First-principles data

hexagonal GaN, germanium substituting for gallium adjacent to calcium substituting for gallium, charge +1, spin 1/2, about C1 symmetry, nucleus: Ga with 4 N at 1.92 to 1.96 Å, 1.96 Å from the atom with the most spin, the higher in isotropic coupling's size of 2 such by DD-PBE0 on HSE06 geometries (remark: the isotropic part lacks core polarization) => gallium-69 contact hyperfine constant -93.1 MHz, anisotropic part (A∥ − a_iso)/2 of the ⁶⁹Ga hyperfine interaction 1.76 MHz
beta-Ga2O3, missing oxygen atom adjacent to calcium substituting for gallium, charge 0, spin 1/2, on the O site with 3 Ga at a mean 1.91 Å and the Ga site with 6 O at a mean 2.00 Å, about C1 symmetry, nucleus: Ga with 3 O at 1.83 to 1.86 Å, with the most spin by PBEsol on HSE06 geometries (remark: this charge is never the stable one; the isotropic part lacks core polarization) => gallium-69 contact hyperfine constant 1963 MHz, anisotropic part (A∥ − a_iso)/2 of the ⁶⁹Ga hyperfine interaction 66.6 MHz
cubic GaP, zinc substituting for gallium adjacent to magnesium substituting for gallium, charge -1, spin 1/2, about Cs symmetry, nucleus: Ga with 4 P at 2.32 to 2.37 Å, 2.32 Å from the atom with the most spin, mean of 2 alike by PBEsol on HSE06 geometries (remark: probably depends on the cell's size; the isotropic part lacks core polarization) => gallium-69 contact hyperfine constant -23.2 MHz, anisotropic part (A∥ − a_iso)/2 of the ⁶⁹Ga hyperfine interaction -0.86 MHz